Calculations on an isolated sheet of In$_3$GaSe$_3$S (Pmc2$_1$) (1 layer) with HSE06+BSE yield a lowest direct exciton binding energy of 0.542 eV and an energy of the lowest optically active exciton of 2.120 eV. With HSE06, we obtain for a (110) surface slab of Cs$_2$In$_2$As$_2$S (about 12 Å thick (on the ordered crystal's own axes), with K for the outermost Cs) a calculated min. direct gap of 1.808 eV. With r2SCAN0, we obtain for Ba$_4$CrCuF$_{12}$ (C2/m) a total magnetic moment per atom of 0.2 μ_B/atom. Calculations on a (11-20) slab of SrZnOTe (P6$_3$mc) (4.2 Å film) with HSE06 yield a valence band maximum below the vacuum level of 5.6 eV. With r2SCAN+SOC, we obtain for Mg$_7$Ga$_4$ (P-6m2) a DOS near E$_F$ (about ±0.4 eV) of 0.279 states/eV per atom. With HSE06, we obtain for a (11-20) slab of MgCdHg$_2$Te$_4$ (R3m) (9.2 Å film) a calculated bandgap energy of 1.8 eV. Calculations on WPtNi$_2$ (I-4m2) with r2SCAN yield a DOS near E$_F$ (about ±0.2 eV) of 0.623 states/eV per atom and a ⟨v$_F$⟩ of 3.324 10⁵ m/s. With PBEsol, we obtain for a (1 1 0) slab of ZnAl (P4/mmm) (9.9 Å film) a calculated bandgap energy of 0.0 eV. With r2SCAN, we obtain for a platinum-for-rhodium substitution in MgRh$_2$ (Fd-3m) (1 in 16) a substitution energy E$_{sub}$ of -0.7 eV. With MACE-MPA-0+D3(BJ) (machine-learned potential), we obtain for a lead-for-gallium substitution in ZrAuGa (Pnma) (1 in 8) a substitution energy E$_{sub}$ of 1.5 eV. With r2SCAN, we obtain for neutral antisite antimony on the gold sublattice in Sr$_2$Au$_2$Sb (C2/m) (30-atom cell) an average outward displacement of the defect's nearest neighbors of 0.107 Å and a maximum host-atom displacement Δr$_{max}$ of 0.384 Å. Calculations on a (0001) film of Ni2Sn3 (about 11 Å thick) with PBEsol yield a DOS near E$_F$ (about ±0.2 eV) of 0.634 states/eV per atom.